DFT results

crystal	space group	case	theory	remark	result
bare TiN(100)	-	MoF6 adsorbed on a full inhibitor layer of butylphosphonic acid (bound by BuPO3H2 → PC4H10O3* + ½ H2; 5.6 per nm²), less one molecule per cell,, 1.78 nm² cell, gas at 10 Pa	transition-state theory on rev-vdW-DF2//r2SCAN+rVV10	not checked against measurements; it binds more strongly between the inhibitors; the adsorbed precursor is ionized, so this holds only at about one per cell; with estimated vibrations	log10 of the equilibrium fractional coverage by the intact molecule, ignoring reactions (400 °C) -3.2
CF2C(O)CC(O)O adsorbed on the Cu (111) facet	-	-	r2SCAN+rVV10//rev-vdW-DF2	the same calculation in rev-vdW-DF2 missed its lab check	formation energy (against H2O(g), CH4(g), HF(g) and H2(g)) 9.54 eV
tetragonal BaTiO3 with a 180° domain wall parallel to (100)	-	-1.5% in-plane biaxial strain, polar axis out of plane	DFT-PBEsol	not checked against measurements	wall energy 17.8 mJ/m²; barrier for the whole wall to move one step 68.7 mJ/m²; change in polarization across the wall 86.8 μC/cm²
gaseous Cu(hfac)(vtms)	-	name: (hexafluoroacetylacetonato)(vinyltrimethylsilane)copper	ωB97X-D3(BJ)	-	Cu-O distance (center to ligand) 1.970 Å; shortest Cu-C distance (center to ligand) 2.018 Å; longest Cu-C distance (center to ligand) 2.025 Å; O-Cu-O angle 94 degrees; smallest O-Cu-vtms angle 132 degrees; largest O-Cu-vtms angle 133 degrees
the reaction CH3N(CH3)CH2CHN(CH3)CH3* + O* → CH3N(CH3)CHCHN(CH3)CH3* + OH* on Co(0001)	-	-	harmonic transition-state theory on r2SCAN+rVV10//rev-vdW-DF2	the same calculation in rev-vdW-DF2 missed its lab check on barriers	log10 of the forward rate constant in s⁻¹ (200 °C, per site at unit coverages) 2.2; log10 of the forward rate constant in s⁻¹ (300 °C, per site at unit coverages) 4.1; log10 of the forward rate constant in s⁻¹ (400 °C, per site at unit coverages) 5.5; log10 of the backward rate constant in s⁻¹ (300 °C, per site at unit coverages) 2.5
the reaction Mo(NH)F* → Mo(HF)N* on Mo/N-terminated β-Mo2N(001)	-	-	rev-vdW-DF2	the barrier may be far too high, as the path may not begin at the reactant's lowest pose	N-H distance in the transition state (breaking bond) 1.38 Å; F-H distance in the transition state (forming bond) 1.13 Å; magnitude of the transition state's imaginary frequency (rigid slab) 865 cm-1; net Bader charge on the adsorbate in the transition state -0.52 e; zero-point correction to the forward barrier -0.13 eV
layered hexagonal (held flat) AlN with Mg on 16.7% of the cation sites and Hf on 16.7% of the cation sites	-	stress-free, one quasi-random Al32Mg8Hf8N48 cell	r2SCAN+rVV10	-	effective coordination number of N 4.5; mean bond length of N 2.003 Å
reaction WCl5* + Al* → WCl4* + AlCl* on the W(110) surface	-	-	rev-vdW-DF2	this method missed its lab check; only an estimate, as no saddle converged	activation barrier from the separately adsorbed reactants 0.06 eV
tungsten semicarbide	P-31m, No. 162	V_W migration, self-diffusion, X-rich limits taken at the pure elements or where vacancies form spontaneously, without other compounds of the system	PBEsol on r2SCAN geometries	the same calculation in r2SCAN missed its lab check; diffusion in real samples may be far faster	activation energy of diffusion with equilibrium vacancies (W-rich) 4.62 eV; activation energy of diffusion with equilibrium vacancies (C-rich) 4.52 eV
gaseous InBr2I	-	name: dibromoiodoindium	r2SCAN-D4//ωB97X-D3(BJ)	not checked against measurements	vertical ionization energy 9.63 eV; adiabatic ionization energy 9.54 eV; adiabatic electron affinity 2.53 eV
a Ta vacancy in a stack of monoclinic HfO2(001) between TaN(001) electrodes	-	in the electrode's outer plane at interface 1, at a site bonded to 4 N + 1 O, 7.5×10¹³ per cm²	DFT-PBEsol	one site in one model; includes another atom's leaving its site; includes a wider rearrangement of the stack; not checked against measurements	formation energy at the electrode's Fermi level (against bcc Ta) 0.17 eV
V_O filled by one H in amorphous In-Ga-O, In:Ga = 1:2	-	mean of 3 sites, each with 3 Ga nearest neighbours	hybrid DFT (HSE06)	a learned potential made the glass; not checked against measurements	lowest single-hop barrier (charge +1, from H on metal to a hydroxyl) 1.29 eV
the gas-phase dissociative electron attachment e⁻ + CCl2 → CCl + Cl⁻	-	-	CCSD(T)//ωB97X-D3(BJ)	not checked against measurements	thermochemical threshold energy at 0 K -0.26 eV
OH-terminated 4H-SiC(0001) (one OH per surface Si atom)	-	C atom (in C8H25HfN4; bonded to 3 H and N; one of 8 alike) of reacted Hf(NMe2)4 (turned into C8H25HfN4 (with H from the slab, on O)), θ = 1.02 nm⁻²	r2SCAN on r2SCAN+rVV10 geometries	an idealized termination; other products may be lower	Bader charge of C (ground state) 0.34 e; Bader charge of C (with the core hole, counting its charge) -0.76 e; adsorbate's gain of Bader electrons with the core hole (which overstates the charge transfer) 0.10; range of the initial-state C 1s shifts over the like atoms (highest less lowest) 0.82 eV
atomic H adsorbed on Mo(110) precovered with 10.7 H per nm²	-	1.12 nm² cell	optB88-vdW//rev-vdW-DF2	the same calculation in rev-vdW-DF2 missed its lab check on clean surfaces	formation energy (against H2(g)) -0.60 eV; change in adsorption energy from the clean surface (positive if weaker) 0.08 eV
antiparallel PtSe2/GaSe heterobilayer with AbbA CbA stacking (PtSe2 on top)	-	stacking written from the bottom layer up, anion sites capitalized, lattice mismatch fully accommodated by strain	rev-vdW-DF2	not checked against measurements	calculated band gap 1.05 eV
1,3-dimethylimidazol-2-ylidene adsorbed on β-Si3N4(0001) with 6.0 F and 6.0 NH per nm²	-	non-dissociative adsorption, θ = 0.67 nm⁻²	ωB97M-V//r2SCAN+rVV10	not checked against measurements	adsorption energy (negative if bound) -0.63 eV
methylated a-SiO2 slab modeling SiOCH, bearing 2.8 Si-CH3 groups and 1.4 OH groups per nm²	-	FC6H4NH2 adsorbed, slab cell with a surface area of 1.45 nm²	transition-state theory on optB88-vdW//r2SCAN+rVV10	not checked against measurements; one patch of a glass that a learned potential made; the slab may have a lower form	Arrhenius activation energy of molecular desorption (250 °C) 1.04 eV; log10 of the rate constant of molecular desorption in s⁻¹ (150 °C) 5.4; log10 of the rate constant of molecular desorption in s⁻¹ (250 °C) 7.8; log10 of the rate constant of molecular desorption in s⁻¹ (350 °C) 9.4; log10 of the rate constant of molecular desorption in s⁻¹ (450 °C) 10.5
gaseous Ga(NMe3)⁺	-	singlet, cation of: (trimethylamine)gallium	ωB97X-D3(BJ)	-	zero-point energy 3.345 eV
the gas-phase reaction Co(Me-amd)2 → Co(CH3NC(CH3)N)(Me-amd) + CH3	-	Me-amd: N,N'-dimethylacetamidinate	a collision-limit estimate on PBE0-D3(BJ) with Lindemann falloff	not checked against measurements; a ground state's spin is unsure	log10 of an upper bound on the rate constant in s⁻¹ (300 °C, in 100 Pa of N2) -11.1
the product complex of the gas-phase ligand exchange IrCl3 + AlH3 → IrHCl2 + AlH2Cl	-	triplet	ωB97M-V//ωB97X-D3(BJ)	not checked against measurements; strong spin-orbit coupling is left out	enthalpy at 298 K relative to the separated reactants -359.7 kJ/mol
a-HfO2 slab with 6.7 surface OH per nm²	-	(cyclopentadienyl)tris(dimethylamido)hafnium adsorbed on a full inhibitor layer of butylphosphonic acid (bound by BuPO3H2 + OH* → PC4H10O3* + H2O; 3.3 per nm²), slab cell with a surface area of 1.19 nm²	r2SCAN+rVV10	one patch of a glass that a learned potential made	shortest distance from the molecule's H to an inhibitor's O 2.31 Å; height of the precursor's Hf above the undisturbed layer's top heavy atom 2.3 Å; net Bader charge of the adsorbed molecule 0.02 e
Si(111), each top Si atom capped by one Cl, after adsorption of 5.2 Cl nm⁻²	-	reaction Cl(g) → Cl(surface), A = 1.15 nm² per surface cell	RPBE//r2SCAN+rVV10	r2SCAN+rVV10 missed its lab check on metals; a rebuilt layer, which a real surface needn't reach	mean reaction energy (from zero up to this coverage) -2.01 eV
gaseous RhCp(CO)(py)	-	name: carbonyl(cyclopentadienyl)(pyridine)rhodium	ωB97M-V without VV10//ωB97X-D3(BJ)	not checked against measurements	mean static electronic polarizability 25.3 Å³
alpha-SnO	P4/nmm	interstitial N	hybrid DFT (HSE06)	a further charge may be stable; a lower state may be missing; this method missed its lab check	highest stable charge 0.00 e; lowest stable charge -1 e
elementary step Al(C2H5)3Cl* + TiCl3* → Al(C2H5)2Cl* + Ti(C2H5)Cl3* on the Al-terminated (110) surface of γ-TiAl	-	-	RPBE//rev-vdW-DF2	may include the slab's own magnetism; the barrier may be too low, as DFT didn't follow the whole path	activation barrier from the separately adsorbed reactants 0.72 eV
an adlayer of CO on Al/Ni-terminated NiAl(110)	-	0.94 nm² cell	r2SCAN+rVV10//rev-vdW-DF2	not checked against measurements	mean adsorption energy per adsorbate (negative if bound) (1.1 per nm²) -1.47 eV; mean adsorption energy per adsorbate (negative if bound) (4.3 per nm²) -1.47 eV; mean adsorption energy per adsorbate (negative if bound) (6.4 per nm²) -1.45 eV; mean adsorption energy per adsorbate (negative if bound) (8.5 per nm²) -1.41 eV; mean adsorption energy per adsorbate (negative if bound) (9.6 per nm²) -1.30 eV; mean adsorption energy per adsorbate (negative if bound) (10.7 per nm²) -1.22 eV
reaction Cu(acac)2(g) + 2 [Al(N(CH3)2)3]2(g) + 4 H2(g) → CuAl2(s) + 2 Al(N(CH3)2)2(acac)(g) + 8 HN(CH3)2(g)	-	acac: acetylacetonate	r2SCAN+rVV10//rev-vdW-DF2	this method missed its lab check, putting depositions too far uphill	electronic reaction energy 0.47 eV; reaction free energy with each gas at 1 bar (200 °C) -2.31 eV; reaction free energy with each gas at 1 bar (300 °C) -2.99 eV; reaction free energy with each gas at 1 bar (400 °C) -3.66 eV
bare GaN(10-10)	-	surface Ga atom (bonded to 3 N, and to Cl of the adsorbate; 0.1 Å below the adsorbate-free surface's top heavy atom; one of 2 alike) beside the adsorbed product of the step MoO2Cl2 → MoO2Cl* + Cl*, coverage 1.01 per nm²	PBEsol ΔSCF on r2SCAN+rVV10 geometries	its lab check passed, but had no case like this; the product may have lower forms	core-level Ga 2p3/2 binding-energy shift (relative to the substrate's own line) 0.27 eV
amorphous Si44N62H26 (a model of SiN:H at 20 at.% H concentration)	-	one CO2 molecule, at rest in the lowest-energy site of one cell, centered 2.61 Å from the nearest atom of the pristine glass, shortest contact O–H 2.14 Å	r2SCAN+rVV10	the glass is a bond-switching model; for the intact gas, which may also react with the glass	Bader charge of the molecule -0.03 e; longest bond length in the molecule 1.169 Å; largest displacement of an atom of the glass 0.12 Å; strain energy of the glass 0.01 eV
wurtzite Zn0.67Mg0.33O with Ca on 8.33% of the cation sites	-	stress-free, one quasi-random Zn28Mg16Ca4O48 cell, single domain	r2SCAN+rVV10	this method missed its lab check	piezoelectric constant d33 22.7 pm/V; piezoelectric constant d31 -9.8 pm/V; piezoelectric constant d15 -11.2 pm/V; piezoelectric constant d33,f of a clamped film (along c) 10.00 pm/V
H loss from cyclo[C(CHCH2)CHCHCHCHCH]* to the surface, giving cyclo[C(CHCH)CHCHCHCHCH]* + H*, on Ru(10-15)	-	-	harmonic transition-state theory on r2SCAN+rVV10//rev-vdW-DF2	the same calculation in rev-vdW-DF2 missed its lab check on barriers	log10 of the forward rate constant in s⁻¹ (200 °C) 8.2; log10 of the forward rate constant in s⁻¹ (300 °C) 9.0; log10 of the forward rate constant in s⁻¹ (400 °C) 9.5; log10 of the backward rate constant in s⁻¹ (300 °C, per site at unit coverages) 6.3; log10 of the reaction probability per collision from the gas (300 °C) 0.0